Computed values

- monoclinic WO3 (P2_1/c), Er atom occupying a W lattice site: DD-RSH-CAM (remark: this charge state isn't settled) nearest-neighbour distance dNN of Er (neighbour: O), charge +1 2.10 Å, erbium displacement from the lattice site in the +1 charge state 0.20 Å, nearest-neighbour distance dNN of Er (neighbour: O), charge 0 2.10 Å, erbium displacement from the lattice site in the 0 charge state 0.40 Å, nearest-neighbour distance dNN of Er (neighbour: O), charge -3 2.11 Å, erbium displacement from the lattice site in the -3 charge state 0.10 Å
- ferroelectric LiTaO3 (R3c), Er on Li's site: r2SCAN nearest-neighbour distance dNN of Er (neighbour: O), charge +2 2.14 Å, erbium displacement from the lattice site in the +2 charge state 0.27 Å